Calculated properties

| Crystal | Case | Theory | Remark | Result |
|---|---|---|---|---|
| amorphous SiO2 with 4.1 OH per nm² | reaction [C2H5O]* + MoCl5 → Cl* + [C2H5O]MoCl4 at a full inhibitor layer of ethanol (bound by EtOH + OH* → C2H5O* + H2O; 3.4 per nm²), less one molecule per cell,, 1.45 nm² cell | optB88-vdW//r²SCAN+rVV10 | not checked against measurements; one patch of a glass that a learned potential made; the slab has a lower form | ETS − E(separated reactants) 0.24 eV; activation energy Ea referenced to the adsorbed state 1.40 eV; reaction energy from the separated reactants to the adsorbed products -0.62 eV; overall reaction energy, separated reactants to separated products 0.08 eV |
| a-Al2O3 with an OH site density of 7.2 sites/nm² | reaction Mo(MeCp)(CO)2(NO) → Mo(MeCp)(CO)(NO)* + CO (Mo(MeCp)(CO)2(NO) = dicarbonyl(methylcyclopentadienyl)(nitrosyl)molybdenum) at a full inhibitor layer of (dimethylamino)trimethylsilane (bound by SiMe3(NMe2) + H* → SiC3H9* + C2H7N; 2.7 per nm²), less one molecule per cell,, 1.11 nm² of surface per supercell | rev-vdW-DF2//r²SCAN+rVV10 | not checked against measurements; from a constrained structure, not a true saddle; one patch of a glass that a learned potential made; the slab has a lower form; the true top may be higher | ETS − E(separated reactants) 0.13 eV; activation energy Ea referenced to the adsorbed state 0.80 eV; change in transition-state energy on inhibition, inhibited minus uninhibited, most favourable site on each surface -0.21 eV |